Calculated properties

When the (001) surface of Sr2NF (Fd-3m) (5.3 Å film) is calculated with HSE06 hybrid DFT, the ionization potential (IP) is 2.74 eV.

We ran r²SCAN+D3(BJ)-ATM on the (001) facet of barite (BaSO4) (film thickness 3.6 Å) and found that its ionization potential (IP) is 6.68 eV.

When the K2CdGeSe4 (100) surface (I-4, tetragonal) (film thickness 11.3 Å) is calculated with r²SCAN+rVV10, the ionization potential (IP) is 5.67 eV.

When the (110) surface of BaAu2Si (I41/amd) (3.8 Å film) is calculated with WC, the ionization potential (IP) is 3.43 eV.

We ran TASK on the NaAuC2 (110) surface (P4/mmm, tetragonal) (film thickness 7.9 Å) and found that its ionization potential (IP) is 5.40 eV.

When a (001) film of In2HfO5 (about 11 Å thick (on the ordered crystal's own axes)) is calculated with r2SCAN meta-GGA, the ionization potential (IP) is 6.32 eV.

We ran r2SCAN meta-GGA on the (11-20) surface of HgZn4S2Te3 (R3m) (8.3 Å film) and found that its ionization potential (IP) is 5.51 eV.

When the Al2B2N3As (010) surface (Cm, monoclinic) (film thickness 5.3 Å) is calculated with optB88-vdW, the ionization potential (IP) is 5.53 eV.

We ran r²SCAN+D3(BJ)-ATM on the (010) surface of GaAl2PSb2 (Cm) (10.5 Å film) and found that its ionization potential (IP) is 5.20 eV.

When the SrScIn (100) surface (P4/nmm, tetragonal) (film thickness 9.8 Å) is calculated with rMS-RPBEl, the ionization potential (IP) is 2.94 eV.

When the Tl2TiCl2Br4 (110) surface (C2/m, monoclinic) (film thickness 11.5 Å) is calculated with r²SCAN+rVV10+SOC, the ionization potential (IP) is 6.98 eV.

We ran HSE06 hybrid DFT on the (010) surface of BaO6Cl2 (Fdd2) (10.0 Å film) and found that its ionization potential (IP) is 8.15 eV.

When the ZnAlAsS (11-20) surface (R3m, rhombohedral) (film thickness 3.9 Å) is calculated with N12, the ionization potential (IP) is 5.63 eV.

When the Cs3CoH6 (110) surface (Fm-3m, cubic) (film thickness 12.4 Å) is calculated with MS-B86bl, the ionization potential (IP) is 2.32 eV.

When the SrRuNiO6 (11-20) surface (P312, trigonal) (film thickness 7.5 Å) is calculated with GGA-PBEsol, the ionization potential (IP) is 6.09 eV.

When a sheet of Pd2Se3 (Cmcm) (2 layers) is calculated with rVV10, the ionization potential (IP) is 4.90 eV.

When the Al5PSb4 (100) surface (I-4, tetragonal) (film thickness 19.0 Å) is calculated with r2SCAN meta-GGA, the ionization potential (IP) is 4.87 eV.

We ran GGA-PBEsol on the half-Heusler VRuSb (110) surface (F-43m, cubic) (film thickness 12.7 Å) and found that its ionization potential (IP) is 4.17 eV.

When the AcHO2 (100) surface (P21/m, monoclinic) (film thickness 4.3 Å) is calculated with DFT-LDA, the ionization potential (IP) is 4.85 eV.

When the (010) surface of Sc3InGaN5 (Imm2) (4.5 Å film) is calculated with HISS, the ionization potential (IP) is 4.88 eV.

We ran GGA-PBEsol on the (010) surface of Ba2GeNAs (P21/m) (4.2 Å film) and found that its ionization potential (IP) is 2.99 eV.

We ran r2SCAN meta-GGA on the NaAuSe2 (010) surface (P21/c, monoclinic) (film thickness 16.7 Å) and found that its ionization potential (IP) is 5.03 eV.

We ran GGA-PBEsol on the (010) surface of K2HOBr (P21/m) (6.3 Å film) and found that its ionization potential (IP) is 4.51 eV.

When an atomically thin sheet of Mo2SeTe3 (Cm, monoclinic) (1 monolayer) is calculated with HSE06 hybrid DFT (remark: doubtful), the ionization potential (IP) is 5.46 eV.

We ran HSE06 hybrid DFT on the Na2UO3 (010) surface (C2/m, monoclinic) (film thickness 5.1 Å) and found that its ionization potential (IP) is 2.63 eV.

When the Ba2SeTe (110) surface (P4/mmm, tetragonal) (film thickness 6.8 Å) is calculated with TASK, the ionization potential (IP) is 4.42 eV.

When an atomically thin sheet of Hf2ZrS4Se2 (Cm, monoclinic) (1 monolayer) is calculated with GGA-PBEsol, the ionization potential (IP) is 5.95 eV.

When the MgMnBi2S4Br2 (110) surface (C2/m, monoclinic) (film thickness 11.1 Å) is calculated with r2SCAN meta-GGA (remark: not the ground state), the ionization potential (IP) is 5.49 eV.

We ran optB88-vdW on the (010) surface of Ga5AlP4As2 (Cm) (17.5 Å film) and found that its ionization potential (IP) is 5.33 eV.

When an atomically thin sheet of In2Ga2SSe3 (Pm, monoclinic) (2 ML) is calculated with mTASK (remark: doubtful), the ionization potential (IP) is 6.03 eV.

We ran revTPSS on the IrSiTe (100) surface (P21/c, monoclinic) (film thickness 17.3 Å) and found that its ionization potential (IP) is 5.10 eV.

When the Zn5S3Se2 (100) surface (Imm2, orthorhombic) (film thickness 5.8 Å) is calculated with N12, the ionization potential (IP) is 5.75 eV.